Computed values

Task: estimate the r2SCAN result for a Ga atom (bonded to 5 O; 3.24 Å from the defect) at an O vacancy (charge 0; the missing O was bonded to 3 In and 1 Ga; nearest metals In at 1.5 Å, Ga at 1.8 Å, In at 2.6 Å, In at 2.7 Å and Ga at 3.2 Å) in amorphous InGaZnO4 of low density (5.53 g/cm³) (remark: not checked against measurements; a learned potential made the glass; includes a lasting rearrangement of the glass; with the core hole its sign may differ).
Answer: Ga 1s XPS binding energy shift (initial-state approximation) referenced to the mean of all Ga sites in the defect-free film 0.39 eV and initial-state Ga 1s core-level binding energy shift relative to the same atom in the defect-free structure 0.18 eV

Task: estimate the r2SCAN result for a Ga atom (neighbours O at 1.87, 1.91 and 1.92 Å; H at 1.62 Å; nearest metal Zn at 2.88 Å; 1.62 Å from the defect) at an O vacancy holding one H (charge +1; as H on metal; the missing O was bonded to 1 Ga and 3 Zn; nearest metals Ga at 1.7 Å, Zn at 2.1 Å, Zn at 2.1 Å, Zn at 2.3 Å and Ga at 3.0 Å) in amorphous mixed oxide of indium, gallium and zinc in the atomic proportions 1:3:2 (remark: not checked against measurements; a learned potential made the glass; without the cell's charged background, about 0.2 eV higher per unit of positive charge; with the core hole its sign may differ).
Answer: Ga 1s XPS binding energy shift (initial-state approximation) referenced to the mean of all Ga sites in the defect-free film 0.71 eV and initial-state Ga 1s core-level binding energy shift relative to the same atom in the defect-free structure 0.50 eV

Q: What does r2SCAN give for a Ga atom (bonded to 4 O; 3.68 Å from the defect) at interstitial H (charge -1; as a hydroxyl; nearest metals Zn at 2.4 Å, Ga at 2.6 Å, Ga at 2.7 Å, Zn at 3.0 Å and Ga at 3.0 Å) in amorphous mixed oxide of indium, gallium and zinc in the atomic proportions 1:1:2 (remark: not checked against measurements; a learned potential made the glass; metals trap two of the electrons, and in HSE06 such forms are almost never as stable as charge +1; without the cell's charged background, about 0.2 eV higher per unit of positive charge; with the core hole its sign may differ)?
A: The Ga 1s XPS binding energy shift (initial-state approximation) referenced to the mean of all Ga sites in the defect-free film is 0.35 eV and the initial-state Ga 1s core-level binding energy shift relative to the same atom in the defect-free structure is 0.16 eV.

Task: estimate the r2SCAN result for a Ga atom (neighbours O at 1.92, 1.94, 1.98 and 2.02 Å; H at 1.58 Å; nearest metal Ga at 3.00 Å; 1.58 Å from the defect) at interstitial H (charge -1; as H on metal; nearest metals Ga at 1.6 Å, Ga at 2.5 Å, Ga at 2.6 Å, Ga at 2.8 Å and Ga at 3.7 Å) in amorphous Ga2O3 (a-Ga2O3) (remark: not checked against measurements; a learned potential made the glass; usually not the lowest form at this charge; includes a lasting rearrangement of the glass; without the cell's charged background, about 0.2 eV higher per unit of positive charge; with the core hole its sign may differ).
Answer: Ga 1s XPS binding energy shift (initial-state approximation) referenced to the mean of all Ga sites in the defect-free film -0.34 eV and initial-state Ga 1s core-level binding energy shift relative to the same atom in the defect-free structure -0.49 eV